initially bare CoSi2(111), ending in a Si-Co-Si trilayer, after adsorbing 12.8 F per nm², removal of one surface atom as SiF4(g), in-plane supercell area: 1.10 nm2 by RPBE//r²SCAN+rVV10 (remark: not checked against measurements; a rebuilt layer, which a real surface needn't reach; an upper bound) → E_rem, lowest value among the sites found, any ligands sourced from the surface -0.61 eV
Si vacancy near the interface of SiO2 on Si(001) under 1.5% biaxial compression, 7.7 Å into the Si from interface 1, at a site bonded to 4 Si by HISS (remark: one site in one model; the same calculation in HSE06 missed its lab check) → energy of the +1/0 charge transition level above the valence-band maximum of silicon 0.22 eV, energy of the 0/-1 charge transition level above the valence-band maximum of silicon 0.86 eV, energy of the -1/-2 charge transition level above the valence-band maximum of silicon 1.05 eV
m-Hf0.5Zr0.5O2 (P21/c), coherent with the (101) plane of the polar phase at +3% biaxial strain, in its own most stable orientation, one SQS supercell (Hf16Zr16O64) by r2SCAN (remark: not checked against measurements) → mean static dielectric constant at fixed strain 19.0, static permittivity normal to the film (at fixed strain, with its long axis at about 45° to the film's normal, its twofold axis in the film's plane and the normal within its obtuse angle) 20.5, average high-frequency dielectric constant ε∞ 4.82, smallest principal value of εr^S (static) 15.8, middle eigenvalue of the static dielectric tensor at fixed strain 19.7, highest principal component of the static clamped-strain permittivity 21.6
isolated neutral K–Hf atom pair, most stable electronic state found within the spin-unrestricted approach by scalar-relativistic r²SCAN → excess of α over β electrons at an interatomic distance of 0.3 Å 3, excess of α over β electrons at an interatomic distance of 0.35 Å 3, excess of α over β electrons at an interatomic distance of 0.4 Å 3, excess of α over β electrons at an interatomic distance of 0.45 Å 1, excess of α over β electrons at an interatomic distance of 0.5 Å 1, excess of α over β electrons at an interatomic distance of 0.6 Å 3
amorphous Ta2O5 with 4.7 OH per nm², reaction OH* + aniline → NHPh* + H2O, 1.27 nm² cell by rev-vdW-DF2//r²SCAN+rVV10 (remark: r2SCAN+rVV10 missed its lab check on barriers; one patch of a glass that a learned potential made; the slab has a lower form) → Ea from the adsorbed state 1.34 eV, ETS relative to the separated reactants -0.02 eV
an O vacancy in amorphous In-Ga-Zn oxide (In:Ga:Zn = 1:2:1), mean over O sites bonded to 3 Ga + 1 Zn by r2SCAN (remark: a learned potential made the glass; not checked against measurements) → ΔE vs the average O site for the +2 charge state -0.18 eV
gaseous BCl2(NMe3), name: dichloro(trimethylamine)boron by CCSD(T)//ωB97X-D3(BJ) (remark: not checked against measurements) → first vertical ionization energy 6.33 eV, adiabatic ionization potential 5.16 eV, adiabatic electron affinity EA_ad (anion fragments into a weakly bound complex) 0.13 eV, anion VDE (anion is a weakly bound complex of fragments) 2.38 eV
interstitial O near the interface of amorphous HfO2 on amorphous InGaZnO4, 0.5 Å into the amorphous HfO2 from interface 1, bonded to 1 Hf + 1 O + 1 Zn at charge 0, bonded to 1 Hf + 1 In + 1 Zn at charge -2 by TASK (remark: one site in one model; includes a wider rearrangement of the stack; not converged with the cell's size; its depth differs with its charge; the same calculation in HSE06 missed its lab check) → effective correlation energy U_eff at charge state -1 -0.62 eV